DFT results

A surface Hf atom (bonded to 6 O, and to N of the adsorbate; 3.1 Å below the adsorbate-free surface's top heavy atom; one of 2 alike) beside intact adsorbed NH on amorphous HfO2 bearing 6.7 OH groups per square nanometer (0.84 nm⁻² coverage) was studied in HSE06 ΔSCF on r2SCAN+rVV10 geometries (remark: its lab check passed, but had no case like this; one small patch, and a learned potential made the glass; its calibration, in a metal, may not carry over; a bond of the surface opens; less sure for a transition metal in a compound), where its Hf 4f7/2 binding energy (referenced to the vacuum level of the adsorbate-free surface, calibrated to one measured line) equals 20.56 eV.